First-principles data

r2SCAN meta-GGA gives tetragonal Ca2Sc4Bi3O2 (I4/mmm) a density of 6.24 g/cm³.

r2SCAN meta-GGA predicts that triclinic Mg2Ga3Al2 (P-1) has an elastic constant (C24) of -8.4 GPa, an elastic constant (C25) of -0.2 GPa, an elastic constant (C26) of 1.8 GPa, an elastic constant (C34) of 9.5 GPa, an elastic constant (C35) of -0.8 GPa and an elastic constant (C36) of -1.0 GPa.